First-principles data

Pb substituting for Ti in D019 Ti3In (P6_3/mmc, #194) (1/18 substitution) was studied in PET-OMAD-S (machine-learned potential), where its substitution energy E_sub equals 0.73 eV.
Within SevenNet-0 (machine-learned potential), S substituting for N (site 1 of 4) in Hf4ZrCN4 (I4mm, #107) (1/20 substitution) is found to have a substitution energy E_sub of 2.14 eV.
Ge substituting for vanadium in D022 VAl3 (1/9 substitution) was studied in vdW-DF2, where its substitution energy E_sub equals 3.50 eV.
Within DFT (r2SCAN), Se substituting for O in RbAgO2 (C2/c, #15) (1/16 substitution) is found to have a substitution energy E_sub of 1.03 eV.
Within DFT (LDA), As substituting for Te (site 1 of 2) in SnPtS3Te (Cm, #8) (1/4 substitution) (remark: doubtful: it includes the strain energy of another functional's geometry) is found to have a substitution energy E_sub of 0.50 eV.
Sc substituting for Ni in gamma-Ni2SiO4 (1/16 substitution) was studied in BEEF-vdW (remark: doubtful: it includes the strain energy of another functional's geometry), where its substitution energy E_sub equals -5.92 eV.
Ba substituting for K in FrK2As (Fm-3m) (1 in 16) was studied in r2SCAN+SOC (remark: doubtful: it includes the strain energy of another functional's geometry), where its substitution energy E_sub equals 0.15 eV.
Ga substituting for Al in Ca3Al3Si2NbO14 (P321) (1 in 6) was studied in r2SCAN+rVV10, where its substitution energy E_sub equals 3.04 eV.
Zr substituting for Y (site 2 of 2) in Y3SnTe2 (C2/m, #12) (1/15 substitution) was studied in hybrid DFT (HSE06) (remark: doubtful: it includes the strain energy of another functional's geometry), where its substitution energy E_sub equals 1.75 eV.
Within r2SCAN+SOC, Sc substituting for Y (next to 12 Cu, 1 Ga and 3 Y) in Y3Cu8Ga (Cm) (1 in 9) (remark: doubtful: it includes the strain energy of another functional's geometry) is found to have a substitution energy E_sub of -0.04 eV.
Ga substituting for Ge in chalcopyrite MgGeAs2 (1/8 substitution) was studied in PBEsol+D3(BJ) (remark: doubtful: it includes the strain energy of another functional's geometry), where its substitution energy E_sub equals 0.29 eV.
Within DFT (PBEsol), In substituting for Mg in CaMg2Ir (Cmcm, #63) (1/16 substitution) is found to have a substitution energy E_sub of -0.33 eV.
Within OFR2, In substituting for Cr (site 1 of 2) in Cr3C2 (Cmcm, #63) (1/18 substitution) (remark: doubtful: it includes the strain energy of another functional's geometry) is found to have a substitution energy E_sub of 4.36 eV.
Cd substituting for Mo (site 2 of 2) in Zn3Mo2O9 (P2_1/m, #11) (1/4 substitution) was studied in DFT (r2SCAN), where its substitution energy E_sub equals 11.45 eV.
Ag substituting for Mn (next to 1 Fe, 1 Mn, 8 Ni and 2 Pt) in Mn2Fe3Pt3Ni8 (Pm, #6) (1/4 substitution) was studied in SOGGA (remark: doubtful: it includes the strain energy of another functional's geometry), where its substitution energy E_sub equals 0.84 eV.
O substituting for N (next to 4 Hf and 2 W) in HfW3N2 (P4mm, #99) (1/8 substitution) was studied in DFT (PBEsol), where its substitution energy E_sub equals -1.24 eV.